Simulation summary

Compound & Symmetry & System & Theory & r²SCAN adsorption energy E$_{ads}$ of molecularly adsorbed CH$_4$ [eV] \\
\hline
lanthanum zinc silicide (La$_3$ZnSi$_3$) & #63 & (001) facet & r2SCAN & -0.18 \\